[HSE06 on r2SCAN geometries] GaP:O (F-43m, [O] = 1.5×10²¹ cm⁻³, 6.25% of the P sublattice), periodic array of neutral dopants, at the undoped r2SCAN lattice, no spin-orbit coupling (remark: not checked against measurements): energy of the L valley above the CBM (undoped) = 0.238 eV, Γ-valley energy relative to the conduction band minimum in the undoped host = 0.505 eV
[TASK on r2SCAN geometries] AlSb (F-43m) with C on 3.12% of the Sb sites (5.4×10²⁰ cm⁻³), periodic array of neutral dopants, at the undoped r2SCAN+rVV10 lattice, no spin-orbit coupling (remark: not checked against measurements): energy of the L valley above the CBM (undoped) = 0.373 eV, change in L-valley energy upon doping, measured from the conduction band edge = -0.039 eV, Γ-valley energy relative to the conduction band minimum in the undoped host = 0.956 eV, shift of the Γ-point conduction band valley relative to EC after doping = -0.098 eV
[r²SCAN] F-43m GaSb host with boron incorporated at 3.12% of the gallium lattice positions (5.5×10²⁰ cm⁻³), periodic array of neutral dopants, at the undoped r2SCAN+rVV10 lattice, no spin-orbit coupling (remark: not checked against measurements): energy of the L valley above the CBM (undoped) = 0.194 eV, change in L-valley energy upon doping, measured from the conduction band edge = 0.027 eV, height of the valley at 0.81 of the Γ-to-X distance above the bottom of the conduction band in the pure host = 0.557 eV, energy shift upon doping of the conduction valley at 0.81 of the Γ–X distance, measured from the band edge = 0.054 eV
[LAK on r2SCAN geometries] GaP (F-43m) with Mg on 6.25% of the Ga sites (1.5×10²¹ cm⁻³), periodic array of neutral dopants, at the undoped r2SCAN lattice, no spin-orbit coupling (remark: not checked against measurements): energy of the L valley above the CBM (undoped) = 0.234 eV, change in L-valley energy upon doping, measured from the conduction band edge = -0.036 eV, Γ-valley energy relative to the conduction band minimum in the undoped host = 0.657 eV, shift of the Γ-point conduction band valley relative to EC after doping = 0.014 eV
[r²SCAN] ZnTe (F-43m) with Cl on 6.25% of the Te sites (1.1×10²¹ cm⁻³), periodic array of neutral dopants, at the undoped r2SCAN+rVV10 lattice, no spin-orbit coupling (remark: not checked against measurements): energy of the L valley above the CBM (undoped) = 0.355 eV, change in L-valley energy upon doping, measured from the conduction band edge = 0.284 eV
[r²SCAN] GaP:Si (F-43m, [Si] = 1.5×10²¹ cm⁻³, 6.25% of the P sublattice), periodic array of neutral dopants, at the undoped r2SCAN lattice, no spin-orbit coupling (remark: not checked against measurements): energy of the L valley above the CBM (undoped) = 0.186 eV, change in L-valley energy upon doping, measured from the conduction band edge = 0.025 eV, Γ-valley energy relative to the conduction band minimum in the undoped host = 0.485 eV, shift of the Γ-point conduction band valley relative to EC after doping = 0.123 eV
[r²SCAN] AlSb:Sn (F-43m, [Sn] = 1.1×10²¹ cm⁻³, 6.25% of the Al sublattice), periodic array of neutral dopants, at the undoped r2SCAN+rVV10 lattice, no spin-orbit coupling (remark: not checked against measurements; its carriers are neither clearly free nor bound): energy of the L valley above the CBM (undoped) = 0.229 eV, Γ-valley energy relative to the conduction band minimum in the undoped host = 0.626 eV
[LAK on r2SCAN geometries] ZnTe (F-43m) with Cl on 3.12% of the Te sites (5.6×10²⁰ cm⁻³), periodic array of neutral dopants, at the undoped r2SCAN+rVV10 lattice, no spin-orbit coupling (remark: not checked against measurements; its carriers are neither clearly free nor bound): energy of the L valley above the CBM (undoped) = 0.255 eV
[TASK on r2SCAN geometries] F-43m AlSb host with tellurium incorporated at 1.56% of the antimony lattice positions (2.7×10²⁰ cm⁻³), periodic array of neutral dopants, at the undoped r2SCAN+rVV10 lattice, no spin-orbit coupling (remark: not checked against measurements): energy of the L valley above the CBM (undoped) = 0.373 eV, change in L-valley energy upon doping, measured from the conduction band edge = -0.003 eV, Γ-valley energy relative to the conduction band minimum in the undoped host = 0.956 eV, shift of the Γ-point conduction band valley relative to EC after doping = 0.030 eV
[TASK on r2SCAN geometries] F-43m SiGe host with magnesium incorporated at 1.56% of the silicon lattice positions (3.7×10²⁰ cm⁻³), ordered alloy, periodic array of neutral dopants, at the undoped r2SCAN lattice, no spin-orbit coupling (remark: not checked against measurements; its carriers are neither clearly free nor bound): energy of the L valley above the CBM (undoped) = 0.541 eV, change in L-valley energy upon doping, measured from the conduction band edge = -0.009 eV
[LAK on r2SCAN geometries] F-43m GaSb host with tin incorporated at 3.12% of the gallium lattice positions (5.5×10²⁰ cm⁻³), periodic array of neutral dopants, at the undoped r2SCAN+rVV10 lattice, no spin-orbit coupling (remark: not checked against measurements): energy of the L valley above the CBM (undoped) = 0.126 eV, change in L-valley energy upon doping, measured from the conduction band edge = -0.011 eV, height of the valley at 0.81 of the Γ-to-X distance above the bottom of the conduction band in the pure host = 0.455 eV, energy shift upon doping of the conduction valley at 0.81 of the Γ–X distance, measured from the band edge = -0.007 eV